Computed values

Au4BrClK5Rb (Imm2) by r2SCAN+D4 (remark: doubtful: it includes the strain energy of another functional's geometry) → ΔH_mix relative to Rb6Au4BrCl (I4/mmm) and K6Au4BrCl (I4/mmm) 1.663 meV atom⁻¹
Au4BrClK2Rb4 (Imm2) by HSE06 hybrid DFT (remark: doubtful: it includes the strain energy of another functional's geometry) → ΔH_mix relative to Rb6Au4BrCl (I4/mmm) and K6Au4BrCl (I4/mmm) 2.251 meV atom⁻¹